- cobalt monosilicide (CoSi) in P2_13, random distribution of interstitial oxygen, concentration of 3.1 per 100 lattice sites, magnetic moments initialized parallel, no lattice vibrations, isotropic average: r2SCAN + Kubo-Greenwood on PBEsol geometries (remark: not checked against measurements; unreliable and perhaps mostly an artifact, as the method gives even the perfect crystal a sizable resistivity; the host has few or slow carriers, so it may be off severalfold; this functional tends to overestimate metals' moments) single-spin-channel residual resistivity ρ_0 (spin parallel to the initial magnetisation) 1100 micro-ohm cm, spin-down residual resistivity (spin antiparallel to the initial moments) 1300 micro-ohm cm